Computed values

## bare (0001) face of alpha-phase Al₂O₃, ligand transfer O* + COCl2 → O-COCl* + Cl*, which hands Cl to a top Al atom (originally bonded to 3 O), in-plane supercell area: 1.37 nm2
r2SCAN+rVV10 results
Bader charge of the reacting O atom at the transition state: -1.54 e
Bader charge of the reacting Al atom at the transition state: 2.56 e
Bader charge of the reacting C atom at the transition state: 1.48 e
Bader charge of the reacting Cl atom at the transition state: -0.61 e

## an interstitial O2 molecule in amorphous In-Zn oxide (In:Zn = 2:1), charge 0, as a triplet O2 molecule, with O bonded to Zn at 2.20 Å, and O bonded to Zn at 2.22 Å
r2SCAN results
remark: a learned potential made the glass
O-O bond length: 1.233 Å
highest harmonic wavenumber of the defect's atoms, with the host held: 1360 cm-1
mean Bader charge of that O: -0.14 e

## bare C54-TiSi₂(001) vs. a-SiO₂ (4.1 OH/nm²), initial uptake of HfCl4 after the inhibitor pyridine (100 Pa; a layer with a one-molecule gap in each cell wherever it stays), 10 Pa precursor partial pressure
transition-state theory on rev-vdW-DF2//r2SCAN+rVV10 (no better than guessing on published processes) results
remark: this method missed its lab check on sticking probabilities; first steps on ideal surfaces, not a film's selectivity; one patch of a glass that a learned potential made; the limits are for a further step that takes 1 s or no time; the slab has a lower form; this approach missed its lab check on selectivity; uptake on TiSi2(001) is rough
lower limit of log10 of the uptake rate on TiSi2(001) over that on SiO2 (150 °C): -14.7
lower limit of log10 of the uptake rate on TiSi2(001) over that on SiO2 (250 °C): -14.9
lower limit of log10 of the uptake rate on TiSi2(001) over that on SiO2 (350 °C): -14.7
upper limit of log10 of the uptake rate on TiSi2(001) over that on SiO2 (150 °C): -2.4
upper limit of log10 of the uptake rate on TiSi2(001) over that on SiO2 (250 °C): -2.5
upper limit of log10 of the uptake rate on TiSi2(001) over that on SiO2 (350 °C): -2.1

## SiH₄ on (111)-oriented diamond with a single hydrogen atom bonded to every surface carbon, molecular adsorption, coverage 1.14 nm⁻²
RPA+rSE@PBEsol//r2SCAN+rVV10 results
remark: not checked against measurements
adsorption energy (negative if bound): -0.15 eV

## gas-phase silylation reaction IrH(CO)₄ + SiH₄ → Ir(SiH₃)(CO)₄ + H₂
ωB97M-V//ωB97X-D3(BJ) results
remark: not checked against measurements
activation enthalpy at 298 K (from separated reactants, singlet path): 241.7 kJ/mol

## β-Ga₂O₃ (C2/m, No. 12), point defect As_O, O site in a shell of 3 Ga, mean radius 1.87 Å, charge states +1 and 0 with net moments of 0 μB and 1 μB respectively, the 0 state being metastable
HISS results
remark: one charge is never the lowest (negative U); the host also self-traps holes; such values missed their lab check
vertical emission energy if radiative (hole capture at charge 0): 2.40 eV

## unimolecular gas-phase decomposition of GeH₃(SH) to GeH₃ + SH
ωB97M-V//ωB97X-D3(BJ) results
remark: not checked against measurements
bond dissociation energy at 0 K: 3.28 eV

## beta-Si3N4 (P63/m), C on Si's site next to C on Si's site, charge +1, Cs symmetry, atom: the defect's C with the longer distance to its nearest N, with 4 N as neighbours
r2SCAN results
single-atom (Einstein) wavenumber (stiffest axis, with all other atoms held): 818 cm-1
single-atom (Einstein) wavenumber (middle axis, with all other atoms held): 756 cm-1
single-atom (Einstein) wavenumber (softest axis, with all other atoms held): 747 cm-1

## low-density a-InGaZnO₄ (ρ = 4.75 g/cm³), O atom (bonded to 2 In and 1 Zn; 3.81 Å from the defect) at an O vacancy holding one H (charge -1; as H on metal; the missing O was bonded to 2 In and 1 Zn; nearest metals Zn at 1.8 Å, In at 2.3 Å, In at 2.3 Å, Ga at 3.2 Å and Ga at 3.7 Å)
r2SCAN results
remark: not checked against measurements; a learned potential made the glass; metals trap two of the electrons, and in HSE06 such forms are almost never as stable as charge +1; without the cell's charged background, about 0.2 eV higher per unit of positive charge; with the core hole its sign may differ
initial-state O 1s binding-energy shift (relative to its element's mean in the defect-free film): -0.93 eV
initial-state O 1s binding-energy shift (relative to the same atom without the defect): -0.23 eV

## amorphous In-Zn mixed oxide with a molar In-to-Zn ratio of 1:2, O atom (bonded to 3 In and 1 Zn; 2.69 Å from the defect) at an O vacancy (charge +2; the missing O was bonded to 3 In and 2 Zn; nearest metals Zn at 2.2 Å, In at 2.4 Å, In at 2.4 Å, Zn at 2.4 Å and In at 2.6 Å)
LAK on r2SCAN geometries results
remark: such values missed their lab check; a learned potential made the glass
quadrupole coupling C_Q of ¹⁷O: 1.40 MHz

## an O vacancy with added F near the interface of amorphous HfO2 on amorphous In2O3, 0.6 Å into the amorphous In2O3 from interface 1
HISS results
remark: one site in one model; shallow levels aren't counted
stable charge across the gap of amorphous In2O3: 1 e

## a-InGaZnO (In:Ga:Zn = 3:1:2), In atom (bonded to 6 O at 2.10 to 2.39 Å), sample 6, generated by quenching, no defect introduced
LAK on r2SCAN geometries results
remark: such values missed their lab check, which had only other elements; a learned potential made the glass
quadrupole coupling C_Q of ¹¹⁵In: 206 MHz

## O-precovered Ru(0001) (0.25 ML, hcp sites, 2×2), C atom (bonded to H, 2 C and Ru, and to Ru of the surface) of intact adsorbed RuCp2, adsorbed at a surface density of 0.99 × 10¹⁴ per cm²
RPBE ΔSCF on r2SCAN+rVV10 geometries results
remark: its lab check passed, but had no case like this
core-level C 1s binding energy (from the Fermi level, calibrated to one measured line): 284.56 eV

## aqueous-phase reaction of HF with SiH₂(OH)-SiF₃ (Si cluster model) that breaks the Si-Si bond, 1 M etchant, 3 more waters treated explicitly, associative channel
ωB97M-V/SMD//B3LYP-D4 results
remark: this method missed its lab check
Gibbs energy of the reactant complex relative to the separated reactants (25 °C): 21.6 kJ/mol
Gibbs energy of the first transition state relative to the separated reactants (Si-F forms and 2 H transfers, 25 °C): 30.9 kJ/mol
Gibbs energy of the first intermediate relative to the separated reactants (adduct, 25 °C): 14.2 kJ/mol
Gibbs energy of the second transition state relative to the separated reactants (Si-Si breaks, 25 °C): 28.2 kJ/mol
Gibbs energy of the second intermediate relative to the separated reactants (with the bond broken and a new group on the center, 25 °C): 15.1 kJ/mol
Gibbs energy of the third transition state relative to the separated reactants (Si-O forms and H transfer, 25 °C): 15.6 kJ/mol

## polar Pca2₁ orthorhombic Hf₀.₅Zr₀.₅O₂, (011) film, equibiaxial strain +3%, one SQS realization, cell contents Hf₁₆Zr₁₆O₆₄
r2SCAN results
remark: not checked against measurements
mean static permittivity (at fixed strain): 28.6
static permittivity normal to the film (at fixed strain): 28.5
mean optical permittivity: 4.83
static permittivity along the long axis a (at fixed strain): 21.9
static permittivity along b (at fixed strain): 31.3
static permittivity along the polar axis c (at fixed strain): 32.7

## loss of one H atom from adsorbed CH₃CCHCCH₂ to the Ni/Si-terminated NiSi(111) surface, leaving CH₂CCHCCH₂* and H*
RPBE//rev-vdW-DF2 results
remark: not checked against measurements
reaction energy (each species adsorbed separately): 0.04 eV

## reaction EtCpH* → (EtCp)* + H* on Ni-terminated δ-Ni2Si(100) (axes b < a < c), EtCpH: 1-ethylcyclopentadiene
r2SCAN+rVV10//rev-vdW-DF2 results
remark: not checked against measurements
reaction energy (each species adsorbed separately): 0.22 eV

## p(2×1)-O/Mo(110) (0.5 ML, threefold hollow), surface Mo atom (bonded to H, O and 10 Mo, and to N of the adsorbate; 1.1 Å below the adsorbate-free surface's top heavy atom) beside the adsorbed product of the step NH3 → NH2* + H* (NH3 dissociates at a bond to H), adsorbed at a surface density of 0.89 × 10¹⁴ per cm²
r2SCAN ΔSCF on r2SCAN+rVV10 geometries results
remark: the product may have lower forms
core-level Mo 3d5/2 binding energy (from the Fermi level, calibrated to one measured line): 228.22 eV
core-level Mo 3d5/2 binding-energy shift (relative to the substrate's own line): 0.32 eV
initial-state part of the Mo 3d5/2 shift (relative to the substrate's own line): 0.45 eV
final-state (screening) part of the Mo 3d5/2 shift (relative to the substrate's own line): -0.13 eV

## amorphous-phase SiO₂, one N2 molecule, at the bottleneck of one simulation cell, within a ring of 9 Si and 9 O, centered 2.58 Å from the nearest atom of the unperturbed glass, shortest contact N···O 2.75 Å
r2SCAN on r2SCAN+rVV10 geometries results
remark: not checked against measurements; a learned potential made the glass
barrier to permeation (highest point of the easiest path through the glass, relative to the free gas): 0.26 eV
barrier to diffusion (highest point of the easiest path through the glass, relative to the lowest site): 0.33 eV

## BF₃ adsorbate on the unpassivated Ta-terminated θ-TaN(0001) surface, molecular adsorption, coverage 1.12 nm⁻²
r2SCAN+rVV10 results
remark: the surface is metastable, as it has a lower form
shortest bond from adsorbate B to surface Ta: 2.49 Å
shortest bond from adsorbate F to surface Ta: 2.26 Å
largest change in B-F bond length on adsorption: 0.110 Å

## *CH₃C → *CH₂C + *H on t-MoSi₂(112) (tetragonal phase, Si-terminated)
harmonic transition-state theory on optB88-vdW//rev-vdW-DF2 results
remark: the same calculation in rev-vdW-DF2 missed its lab check on barriers
log10 of the forward rate constant in s⁻¹ (200 °C): 0.6
log10 of the forward rate constant in s⁻¹ (300 °C): 2.8
log10 of the forward rate constant in s⁻¹ (400 °C): 4.3

## RhAl (Pm3̄m, No. 221), freestanding 3.13 nm (100) film, 21-atomic-layer slab with two Al-terminated surfaces
PBEsol on rescaled r2SCAN geometries results
density of states at the Fermi level: 0.435 states/(eV atom)

## Br⁺ fragment ion production via e⁻ + GeH₃Br → GeH₃ + Br⁺ + 2e⁻ in the gas phase
B2GP-PLYP-D3(BJ)//ωB97X-D3(BJ) results
remark: not checked against measurements
thermochemical threshold energy at 0 K: 15.17 eV

## TiO₂ (anatase, 8 f.u.) with Zn on 1 of the Ti sites and 2 H in interstitial positions, lowest-energy configuration found, relaxed to zero stress, space group P1, parent anatase axes with a ≤ b, single domain at 0 K and constant strain
LDA results
remark: the same calculation in r2SCAN+rVV10 missed its lab check
permittivity between fields of ±1 MV/cm (along a): 47.3
polarization induced by 1 MV/cm (along a, in the stiffer sense): 4.08 μC/cm²
energy density stored at 1 MV/cm (along a, in the stiffer sense): 2.02 J/cm³
polarization induced by 1 MV/cm (along a, in the softer sense): 4.11 μC/cm²
energy density stored at 1 MV/cm (along a, in the softer sense): 2.03 J/cm³